First-principles data

At the HSE06 level, Cd3O2S [Cmc21] shows an average volume per atom of 18.8 Å3/atom.
According to r2SCAN, ZrCoBi (100) [F-43m] (no spin) has a surface energy per unit area of 1.71 J m⁻².
At the r2SCAN level, Ti3VGa2N2 (10-11) [P3m1] shows a surface energy per unit area of 1.92 J m⁻².
According to r2SCAN, MgTeO4 [P21/c] has a modulus of rigidity of 97 GPa and a modulus of elasticity in tension of 238 GPa.